Calculated properties

DFT (PBEsol) gives zinc tin phosphide in R3m (remark: without LO-TO splitting) a highest zone-center phonon frequency of 332 cm⁻¹. DFT (PBEsol) gives PbSnSSe in R-3m (-3% (0001) biaxial strain) (remark: without LO-TO splitting) a highest zone-center phonon frequency of 230 cm⁻¹. DFT (PBEsol) gives BeCdSSe in Pmm2 (remark: without LO-TO splitting) a highest zone-center phonon frequency of 513 cm⁻¹. DFT (PBEsol) predicts that famatinite-type In₃GaAs₄ in I-42m (remark: without LO-TO splitting) has a highest zone-center phonon frequency of 243 cm⁻¹. HSE06 hybrid DFT predicts that barium copper phosphide (BaCu₂P₄) in Fddd (remark: without LO-TO splitting) has a highest zone-center phonon frequency of 467 cm⁻¹. HSE06 hybrid DFT predicts that BeHg3S2Se2 in Fmm2 (-2% biaxial strain in the (001) plane) (remark: without LO-TO splitting) has a highest zone-center phonon frequency of 519 cm⁻¹. DFT (PBEsol) predicts that indium aluminum gallium selenide (In₂AlGaSe₄) in P1 (remark: without LO-TO splitting) has a highest zone-center phonon frequency of 371 cm⁻¹. SevenNet-l3i5 (machine-learned potential) predicts that MgPtP in P-6m2 (remark: without LO-TO splitting) has a highest zone-center phonon frequency of 296 cm⁻¹.